{"compound": "interstitial O near the interface of amorphous HfO2 on amorphous SiO2", "system": "1.0 Å into the amorphous HfO2 from interface 2, bonded to 2 Hf + 1 O at charge +2, bonded to 2 Hf + 1 Si at charge -2", "method": "HISS", "remark": "one site in one model; the defect moves or rebonds away from this site; not converged with the cell's size; the same calculation in HSE06 missed its lab check", "thermodynamic transition level ε(0/-2) relative to the valence band maximum of amorphous HfO₂ [eV]": 2.82}